DFT results

When VO (Pmmn) (at 300 K) is calculated with r2SCAN+U, the median phonon MFP for thermal transport is 75 nm, the median v<sub>g</sub> (heat carriers) is 3.6 km/s and the median τ of heat-carrying phonons is 16 ps. When zinc tetraborate (#63) (at 600 K) is calculated with r2SCAN, the median phonon MFP for thermal transport is 32 nm, the median v<sub>g</sub> (heat carriers) is 5.1 km/s and the median τ of heat-carrying phonons is 5.9 ps. We ran r2SCAN on OsPS (#14) (at 300 K) and found that its median phonon MFP for thermal transport is 190 nm, its median v<sub>g</sub> (heat carriers) is 3.6 km/s and its median τ of heat-carrying phonons is 48 ps. When Ba<sub>2</sub>O<sub>10</sub>Ru<sub>3</sub> (#12) (at 300 K) is calculated with r2SCAN, the median phonon MFP for thermal transport is 10 nm, the median v<sub>g</sub> (heat carriers) is 2.3 km/s and the median τ of heat-carrying phonons is 4.6 ps. When ordered Hf<sub>0.5</sub>Ti<sub>0.5</sub>O<sub>2</sub> (#2) (at 300 K) is calculated with r2SCAN, the median phonon MFP for thermal transport is 25 nm, the median v<sub>g</sub> (heat carriers) is 3.0 km/s and the median τ of heat-carrying phonons is 7.1 ps. When Sr2WN3 (P-1) (at 600 K) is calculated with r2SCAN, the median phonon MFP for thermal transport is 12 nm, the median v<sub>g</sub> (heat carriers) is 2.4 km/s and the median τ of heat-carrying phonons is 4.2 ps. When IrSb<sub>2</sub> (#14) (at 300 K) is calculated with r2SCAN, the median phonon MFP for thermal transport is 96 nm, the median v<sub>g</sub> (heat carriers) is 2.3 km/s and the median τ of heat-carrying phonons is 39 ps. We ran r2SCAN on Al<sub>5</sub>Co<sub>2</sub> (#194) (at 300 K) and found that its median phonon MFP for thermal transport is 30 nm, its median v<sub>g</sub> (heat carriers) is 4.1 km/s and its median τ of heat-carrying phonons is 7.3 ps. When tellurium(VI) oxide (#52) (at 300 K) is calculated with r2SCAN, the median phonon MFP for thermal transport is 130 nm, the median v<sub>g</sub> (heat carriers) is 3.0 km/s and the median τ of heat-carrying phonons is 39 ps. We ran r2SCAN+rVV10 on AgCl<sub>4</sub>Hg (#14) (at 300 K) and found that its median phonon MFP for thermal transport is 6.5 nm, its median v<sub>g</sub> (heat carriers) is 1.4 km/s and its median τ of heat-carrying phonons is 4.3 ps. When ScAlSe3 (#62) (temperature: 300 K) is calculated with r2SCAN+rVV10, the median phonon MFP for thermal transport is 71 nm, the median v<sub>g</sub> (heat carriers) is 2.0 km/s and the median τ of heat-carrying phonons is 34 ps. When AuGaTe<sub>4</sub>Zn<sub>2</sub> (#121) (at 300 K) is calculated with r2SCAN+rVV10, the median phonon MFP for thermal transport is 20 nm, the median v<sub>g</sub> (heat carriers) is 1.5 km/s and the median τ of heat-carrying phonons is 16 ps.